Compound & Symmetry & Method & Result \\
\hline
Sr2GdCu2RuO8 & P4/mbm & r2SCAN+U & average Bader charge of Sr 1.64 e; average Bader charge of Gd 2.14 e; average Bader charge of Cu 1.12 e; average Bader charge of Ru 2.10 e; average Bader charge of O -1.22 e \\
KFe$_3$F$_9$ & #38 & r2SCAN+U & energy above the hull (EAH) 19 meV atom⁻¹; density ρ 3.24 g/cc \\
MnPt$_2$Sn$_4$ & #166 & r2SCAN & average Bader volume of Mn 14.1 Å³; average Bader volume of Pt 24.3 Å³; average Bader volume of Sn 22.2 Å³ \\
Pd$_6$Cu$_2$Sb & #12 & r2SCAN & average Bader volume of Pd 15.8 Å³; average Bader volume of Cu 11.5 Å³; average Bader volume of Sb 16.1 Å³ \\
Ba$_5$Si$_3$F & #140 & r2SCAN & ⟨ε$_2$^inter⟩ (800–2500 nm) 5.6 \\
SrAu3Ge2 & C2/m & r2SCAN & bare plasma frequency ω$_{pl}$ 4.22 eV; root-mean-square Fermi velocity 6.35 ×10⁵ m/s; ρ$_0$ × λ 18.5 ×10⁻¹⁶ Ω m²; lowest plasma frequency ω$_p$ 3.23 eV; maximum plasma energy ħω_p 5.46 eV; resistivity scaling figure of merit ρλ for the best axis 11.9 ×10⁻¹⁶ Ω m² \\
Ti$_3$Mn$_2$Au & #123 & r2SCAN & formation energy -0.2 eV per atom \\
ScZrRuAl & P4mm & r2SCAN & Sc 3d orbital occupancy per atom 1.8; barycentre of the filled part of the Sc 3d band referenced to the Fermi energy -2.41 eV; Zr 4d orbital occupancy per atom 3.1; barycentre of the filled part of the Zr 4d band referenced to the Fermi energy -2.53 eV; Ru 4d orbital occupancy per atom 7.4; barycentre of the filled part of the Ru 4d band referenced to the Fermi energy -2.75 eV \\